Calculated properties

the gas-phase ligand exchange Co(acac)2 + AlH(CH3)2 → CoH(acac) + Al(acac)(CH3)2 (acac: acetylacetonate) was studied in ωB97X-D3(BJ), where its length of the newly formed Co–H bond in the first product equals 1.58 Å, its Mayer bond index for the Co-H bond formed in the first product equals 0.98, its q_Hirshfeld(Co) in product 1 equals 0.37 e, its newly formed Al–O bond distance in product 2 equals 1.85 Å, its MBO(Al–O) for the new bond in the second product equals 1.34 and its Hirshfeld partial charge q(Al) in the second product equals 0.50 e.